{"formula": "WGeAs", "sg": "C2/m", "xc": "r2SCAN meta-GGA", "mean surface energy of the equilibrium shape [J/m²]": 1.43, "share of the equilibrium shape on its main form of face [%]": 29, "flatness of the equilibrium shape": 1.27, "elongation of the equilibrium shape": 1.15, "sphericity of the equilibrium shape": 0.91, "formation energy of a 5 nm particle [eV per atom]": 0.182}
{"formula": "hexagonal Hf2TiN2", "sg": "P6_3mc", "xc": "r2SCAN meta-GGA", "mean surface energy of the equilibrium shape [J/m²]": 2.021, "share of the equilibrium shape on its main form of face [%]": 47, "flatness of the equilibrium shape": 1, "elongation of the equilibrium shape": 1.27, "sphericity of the equilibrium shape": 0.94, "formation energy of a 5 nm particle [eV per atom]": -1.318}
{"formula": "La7Ir5", "sg": "C2/m", "xc": "r2SCAN+rVV10", "mean surface energy of the equilibrium shape [J/m²]": 0.848, "share of the equilibrium shape on its main form of face [%]": 40, "flatness of the equilibrium shape": 1.56, "elongation of the equilibrium shape": 1.23, "sphericity of the equilibrium shape": 0.86, "formation energy of a 5 nm particle [eV per atom]": -0.469}
{"formula": "rhombohedral YHf3N4", "sg": "R-3m", "xc": "r2SCAN meta-GGA", "mean surface energy of the equilibrium shape [J/m²]": 1.577, "share of the equilibrium shape on its main form of face [%]": 89, "flatness of the equilibrium shape": 1.03, "elongation of the equilibrium shape": 1, "sphericity of the equilibrium shape": 0.82, "formation energy of a 5 nm particle [eV per atom]": -1.748}
{"formula": "tetragonal ordered Mg0.4Hg0.6Se", "sg": "I-4m2", "case": "face: (0 0 1)", "xc": "r2SCAN meta-GGA", "mean surface energy of the equilibrium shape [J/m²]": 0.25, "share of the equilibrium shape on its main form of face [%]": 44, "flatness of the equilibrium shape": 2, "elongation of the equilibrium shape": 1, "sphericity of the equilibrium shape": 0.82, "formation energy of a 5 nm particle [eV per atom]": -0.666}
{"formula": "triclinic RbC4O4N3H2", "sg": "P-1", "xc": "r2SCAN meta-GGA", "mean surface energy of the equilibrium shape [J/m²]": 0.15, "share of the equilibrium shape on its main form of face [%]": 25, "flatness of the equilibrium shape": 2.33, "elongation of the equilibrium shape": 1.24, "sphericity of the equilibrium shape": 0.77, "formation energy of a 5 nm particle [eV per atom]": -0.655}
{"formula": "ZrSiSb", "sg": "P4/nmm", "xc": "r2SCAN meta-GGA", "mean surface energy of the equilibrium shape [J/m²]": 1.10, "share of the equilibrium shape on its main form of face [%]": 31, "flatness of the equilibrium shape": 1.286, "elongation of the equilibrium shape": 1, "sphericity of the equilibrium shape": 0.94, "formation energy of a 5 nm particle [eV per atom]": -0.454}
{"formula": "LaIr2Ga2", "sg": "P4/nmm", "case": "face: (0 0 1)", "xc": "GGA-PBEsol", "mean surface energy of the equilibrium shape [J/m²]": 1.45, "share of the equilibrium shape on its main form of face [%]": 49, "flatness of the equilibrium shape": 1, "elongation of the equilibrium shape": 1.03, "sphericity of the equilibrium shape": 0.95, "formation energy of a 5 nm particle [eV per atom]": -0.494}
{"formula": "tetragonal LaMn2Si2", "sg": "I4/mmm", "xc": "GGA-PBEsol", "mean surface energy of the equilibrium shape [J/m²]": 1.74, "flatness of the equilibrium shape": 1.24, "elongation of the equilibrium shape": 1, "sphericity of the equilibrium shape": 0.95, "formation energy of a 5 nm particle [eV per atom]": -0.305}
{"formula": "hexagonal ZrN (zirconium nitride)", "sg": "P6_3/mmc", "xc": "r2SCAN meta-GGA", "mean surface energy of the equilibrium shape [J/m²]": 2.13, "share of the equilibrium shape on its main form of face [%]": 50.9, "flatness of the equilibrium shape": 1, "elongation of the equilibrium shape": 1.29, "sphericity of the equilibrium shape": 0.93, "formation energy of a 5 nm particle [eV per atom]": -1.745}
{"formula": "chalcopyrite TlCuS2", "sg": "I-42d", "case": "face: (0 0 1)", "xc": "r2SCAN meta-GGA", "mean surface energy of the equilibrium shape [J/m²]": 0.41, "flatness of the equilibrium shape": 1.01, "elongation of the equilibrium shape": 1, "sphericity of the equilibrium shape": 0.98, "formation energy of a 5 nm particle [eV per atom]": -0.251, "share of the equilibrium shape on {001} [%]": 3.7}
{"formula": "orthorhombic Sc4ZnS2", "sg": "Cmcm", "case": "face: (0 0 1)", "xc": "r2SCAN meta-GGA", "mean surface energy of the equilibrium shape [J/m²]": 1.07, "share of the equilibrium shape on its main form of face [%]": 54, "flatness of the equilibrium shape": 1.016, "elongation of the equilibrium shape": 1.14, "sphericity of the equilibrium shape": 0.90, "formation energy of a 5 nm particle [eV per atom]": -1.163}